Computed values

Q: What does r²SCAN give for Cd$_\text{Mg}$ in La$_2$MgY (space group C2/m, monoclinic) (on 1 of 8 sublattice sites)?
A: The energy of substitution is -0.53 eV.

Task: estimate the GGA-PBEsol result for Va$_\text{Co}^{0}$ (site 2 of 2) in CoMg (space group Fd$\bar{3}$m, cubic) (24-atom host supercell, Mg-rich regime).
Answer: defect formation enthalpy ΔH$_f$ 1.14 eV

Q: What does GGA-PBEsol give for Co$_\text{Pt}$ in fluorite-type PtSn$_2$ (on 1 of 8 sublattice sites)?
A: The energy of substitution is 1.01 eV.

Q: What does r²SCAN give for La$_\text{Ti}$ (site 2 of 2) in Al$_3$Ti (space group I4/mmm, tetragonal) (dopant: La, 12.5%)?
A: The electronic density of states near the Fermi level (within about 0.4 eV) is 0.366 states/eV per atom.

Task: estimate the rSCAN result for Ta$_\text{Ru}^{0}$ in Mn$_4$RuTa (space group F$\bar{4}$3m, cubic) (24 atoms/cell) (remark: doubtful: the average over energy may be far from the value at the Fermi level itself, and can even change the other way).
Answer: electronic density of states near the Fermi level (within about 0.4 eV) 1.149 states/eV per atom

Task: estimate the PET-MAD-S 1.6 (machine-learned potential) result for GaAl2B2P5 (space group Imm2).
Answer: K$_0$ 104 GPa

Q: What does GGA-PBEsol give for BaO$_6$OsTe (space group P312, trigonal)?
A: The theoretical HOMO-LUMO gap is 0.430 eV.

Q: What does HSE give for Va$_\text{S}^{0}$ (site 2 of 4) in Hf$_2$S$_4$Se$_2$Ta (space group P3m1, trigonal) (36 atoms/cell) (remark: doubtful: the average over energy may be far from the value at the Fermi level itself, and can even change the other way)?
A: The electronic density of states near the Fermi level (within about 0.4 eV) is 0.120 states/eV per atom.

Task: estimate the r²SCAN+D3(BJ) result for Br$_\text{B}$ in BC$_4$CuN$_4$ (space group P$\bar{4}$3m, cubic) (on 1 of 4 sublattice sites).
Answer: total spin moment m$_s$ of the cell 2 μ_B and largest on-site spin moment 1.017 μ_B

Q: What does r²SCAN+SOC give for the (010) face of N$_2$TiZr$_2$ (space group C2/m, monoclinic) (thickness t = 4.6 Å)?
A: The work function Φ is 3.13 eV.

Task: estimate the r²SCAN+rVV10 result for Hf$_2$S$_4$Se$_2$V (space group C2/m, monoclinic).
Answer: atomic volume 21.9 Å^3/atom

Task: estimate the r²SCAN result for Mo substituting for Cr in CrPO5 (space group Cc) (1 in 4) (remark: doubtful).
Answer: theoretical maximum bandgap in the neighbourhood of the Fermi energy 0.644 eV